Calculated properties

Calculations on the Hf-Nb-Sn compound HfNbSn (space group I4/mmm, no. 139) with PET-OMat-S (machine-learned potential) yield an atomic volume of 21 Å³/atom.
Calculations on a CaSiN2(110) slab (space group I-42d, no. 122) (9.2 Å thick) with MS1 yield a calculated band-gap energy of 3.1 eV. In the lab, bulk CaSiN2 (orthorhombic, Pbca) shows an optical gap of 4.16 eV (approximate value, diffuse reflection spectrum).
Calculations on the Sc(Zr) defect in Hf2ZrS4Se2 (space group P1, no. 1) (substitution level 1/4) with r²SCAN+D3(BJ)-ATM yield a calculated largest energy gap near the Fermi level of 1.135 eV and a calculated occupied-unoccupied gap of 0.000 eV.
Calculations on La3AlO (lanthanum aluminum oxide) (space group Cmcm, no. 63) with hybrid DFT (HSE06) (remark: doubtful: it includes the strain energy of another functional's geometry) yield a formation energy of -1.3 eV atom⁻¹.
Calculations on ordered Cd0.25Zn0.75Se0.5Te0.5 (space group P3m1, no. 156) with DFT (r2SCAN) yield an atomic volume of 27 Å³/atom.
Calculations on La5Sn3I (space group P63/mcm) with v2-sregTM yield an electronic density of states near the Fermi level (within about 0.4 eV) of 0.832 states/eV per atom.
Calculations on the Ge(In) defect (site 1 of 2) in ScIn4GaN6 (scandium indium gallium nitride) (space group P3, no. 143) (substitution level 1/12) with r²SCAN+SOC yield a calculated largest energy gap near the Fermi level of 1.200 eV and a calculated occupied-unoccupied gap of 0.000 eV.
With DFT (PBEsol), we obtain for a (100)-oriented surface of DyNi2Ge2 (dysprosium nickel germanide) (space group I4/mmm, no. 139) (8.1 Å thick) (remark: doubtful) an electronic density of states near the Fermi level (within about 0.2 eV) of 1.890 states/eV per atom.
Calculations on the Nb-Co-Rh compound Nb6CoRh (space group Pm-3, no. 200) with DFT (r2SCAN) yield a speed of sound (shear waves, polycrystal) of 3.187 km s⁻¹ and a Debye temperature (elastic) of 415.9 K.
Calculations on a (10-10)-oriented surface of Sc-Pt-Sn compound Sc3Pt2Sn3 (space group P-62m, no. 189) (6.4 Å thick) with SOGGA yield a WF of 3.9 eV.
With B3LYP, we obtain for the neutral Va(I) defect in LiIO3 (space group P3, no. 143) (periodic cell with 30 atoms) (remark: doubtful) a calculated largest energy gap near the Fermi level of 2.038 eV. As measured, undoped LiIO3 (P63) has a band gap of 4.37 eV (298 K).
With DFT (r2SCAN), we obtain for a (110)-oriented surface of Zr-Ti-Mo-Pd compound ZrTiMoPd (space group F-43m, no. 216) (9.1 Å thick) an average distance from each atom to its closest neighbor of 2.674 Å, a geometric slab thickness excluding atomic radii of 6.944 Å and a minimum interatomic distance of 2.626 Å.